Calculated properties

formula  symmetry  system  functional  remark  result
NbRhV4  F-43m, #216  -  DFT (PBEsol)  -  Voigt-Reuss-Hill Poisson ratio ν_VRH 0.344; polycrystalline P-wave velocity 6.167 km/s; vt (polycrystal) 3.007 km/s; θD from the mean sound velocity 418.1 K
O5Pb2Sc2  C2/m, #12  -  DFT-LDA  doubtful: it includes the strain energy of another functional's geometry  heat of formation -2.8 eV atom⁻¹
SrCd2Pt  Cmcm  -  HSE06 hybrid DFT  -  DOS near EF (about ±0.2 eV) 0.445 states/eV per atom
KOsOCl4  C2/m  +0.8% uniaxial strain along [010]  rev-vdW-DF2  -  computed band gap Eg 0.0 eV